DFT results

RuCl(CO)_ad → RuCl_ad + CO_ad on I-precovered RuAl(100) (Al-term., 5.6 I_ad/nm²), 1.07 nm² cell by harmonic transition-state theory on r2SCAN+rVV10//rev-vdW-DF2 (remark: the same calculation in rev-vdW-DF2 missed its lab check on clean surfaces' barriers; the barrier may be too high, as the path starts above the reactants' lowest state; the saddle has no imaginary mode on a rigid slab; the surface itself rearranges) → lg(k_fwd/s⁻¹) at 200 °C -6.7, lg(k_fwd/s⁻¹) at 300 °C -3.2, lg(k_fwd/s⁻¹) at 400 °C -0.8
amorphous In-Ga-Zn-O (In:Ga:Zn = 2:3:1), Ga atom (neighbours O at 1.80, 1.86, 1.89, 1.90 and 2.17 Å; nearest metal Zn at 2.84 Å; 2.58 Å from the defect) at interstitial H (charge 0; as H on metal; nearest metals Zn at 1.8 Å, Ga at 2.6 Å, Ga at 2.7 Å, Ga at 2.9 Å and Zn at 3.1 Å) by r²SCAN (remark: a learned potential made the glass; this method's Ga and In couplings were 30 to 70% too small in two measured radicals; the isotropic part lacks core polarization; this form is never the stable one in HSE06) → ⁶⁹Ga isotropic hyperfine coupling constant -27.3 MHz, smallest-magnitude ⁶⁹Ga A-tensor principal value -26.5 MHz, intermediate-magnitude principal component of the gallium-69 hyperfine interaction -27.5 MHz, principal ⁶⁹Ga HFCC (largest in magnitude) -27.9 MHz